Simulation summary

Calculations on wurtzite AlN with Zn on 16.7% of the cation sites and Ti on 16.7% of the cation sites ((0001) film at +2% biaxial strain, one quasi-random Al32Zn8Ti8N48 cell) with r2SCAN+rVV10 yield a cell volume divided by the number of cation sites of 22.28 Å^3, a lattice parameter ratio c/a of 1.531, a mean internal coordinate u of 0.3911 and an average in-plane normal stress, (σ1 + σ2)/2, tension positive of 7.1 GPa.
Calculations on the reaction GeH4(g) → GeH3* + H* (dissociative adsorption) at two bonded surface atoms (bare Ge and bare Ge) on otherwise H-passivated Si(110) surface (1.25 nm² supercell) with transition-state theory on HSE06-D3(BJ)//r2SCAN+rVV10 with a CCSD(T) cluster correction (remark: r2SCAN+rVV10 missed its lab check on barriers) yield a log10 k (s⁻¹) for barrier crossing from the adsorbed state, 800 °C of 8.2.
Calculations on a free-standing 2.35 nm thick (110) film of Nb (Im3̄m) (10 ML thick) with RPBE on rescaled r2SCAN geometries (remark: not checked against measurements) yield a per-atom excess energy E_exc vs. bulk (0 K) of 0.189 eV/atom and an excess energy normalized by the nominal surface area at 0 K of 1.92 J/m2.
Calculations on Na on C's site in C (Fd-3m) (in its lowest form at each charge) with hybrid DFT (HSE06) yield a formation energy change ΔE_form of the defect in charge state 0 for a -1.5% hydrostatic change in cell volume of 458 meV, a formation energy change ΔE_form of the defect in charge state 0 for a +1.5% hydrostatic change in cell volume of -452 meV, an E_f(ε) − E_f(0) for charge state q = 0, biaxial strain ε = -2% in the (001) plane, most favorable orientation of 1030 meV, an E_f(ε) − E_f(0) for charge state q = 0, biaxial strain ε = +2% in the (001) plane, most favorable orientation of -1099 meV, a change in defect formation energy at -1% strain under uniaxial stress along [110] for charge state 0, most favorable orientation of 237 meV and a change in defect formation energy at +1% strain under uniaxial stress along [110] for charge state 0, most favorable orientation of -288 meV.